Computed values

gaseous MnMe2⁻, quintet, anion of: dimethylmanganese
functional: ωB97X-D3(BJ)
Mn-C distance (center to ligand): 2.096 Å
C-Mn-C angle: 180 degrees

gaseous MnMe⁺, sextet, cation of: methylmanganese
functional: ωB97X-D3(BJ)
Mn-C distance: 1.998 Å